(0001) face of hexagonal-phase La₂O₃ after hydroxylation, with OH at an areal density of 10.0 nm⁻², surface O atom (bonded to 3 La, and to Al of the adsorbate; 0.3 Å below the adsorbate-free surface's top heavy atom; one of 2 alike) beside the adsorbed product of the step O-H* + O-AlMe(OiPr)* → (O)2Al(OiPr)* + CH4 (earlier: AlMe2(OiPr) monomer binds at O-H and loses Me as CH4), at a coverage of 0.83/nm² by r2SCAN ΔSCF on r2SCAN+rVV10 geometries (remark: its lab check passed, but had no case like this; one of several forms of this termination; the surface is metastable, as it has a lower form; the substrate's O line converged slowly; the product may have lower forms) → initial-state contribution to the O 1s core-level shift relative to the substrate peak 0.01 eV
(101) face of alpha-cristobalite SiO₂ carrying 4.9 hydroxyls per square nanometre as single silanols, O atom (in C3H9O4Si; bonded to 2 O) of the adsorbed product of the step O-SiHMe(OEt)* + O3 → O-SiMe(OEt)(OOOH)* (earlier: SiHMe(OEt)2 binds at O-H and loses OEt as EtOH), at a coverage of 0.61/nm² by r2SCAN ΔSCF on r2SCAN+rVV10 geometries (remark: not checked against measurements; the product may have lower forms) → initial-state part of the O 1s shift (relative to O bonded to 2 O in gaseous O3) -4.18 eV
bare m-ZrO₂(-111) surface, O atom (bonded to C) of intact adsorbed CO, at a coverage of 0.75/nm² by r2SCAN ΔSCF on r2SCAN+rVV10 geometries (remark: not checked against measurements) → initial-state contribution to the O 1s core-level shift relative to O bonded to C in gas-phase CO 0.77 eV
dimerized Ge(100) (2×1) with a monolayer of H, one on each dimer atom, O atom (in HO3; bonded to H and O) of reacted O3 (turned into HO3 (with H from the slab, on Ge)), at a coverage of 0.78/nm² by r2SCAN ΔSCF on r2SCAN+rVV10 geometries (remark: not checked against measurements; other products may be lower) → oxygen 1s binding energy shift excluding final-state relaxation (measured from O bonded to one neighbouring O in O₃ vapour) -1.58 eV